DFT results

According to PBEsol, neutral antisite Zr on the vanadium sublattice in a sheet of Zr2VSe6 (supercell size: 36 atoms) has an E_vac − E_F of 5.46 eV.

According to PBEsol, the (110) face of Sc5Co4Sn (P4/mmm) (4.3-Å-thick slab) has an E_vac − E_F of 3.34 eV.

At the HSE06 level, the (100) face of TiPd2Au4 (C2/m) (4.5-Å-thick slab) shows an E_vac − E_F of 4.95 eV.

At the PBEsol level, the (11-20) face of SrZnGa (P63/mmc) (9.1-Å-thick slab) shows an E_vac − E_F of 3.44 eV.